Crystal & Space group & Case & Theory & Average nearest-neighbor distance [Å] & Shortest bond length from Ga to its first coordination sphere [Å] & d_max from Ga to its first coordination shell [Å] \\
\hline
monoclinic Ga2AlN3 & Cm & +4.5% biaxial strain in the (100) plane, other dimensions held & PBEsol & 1.967 & 1.988 & 2.018 \\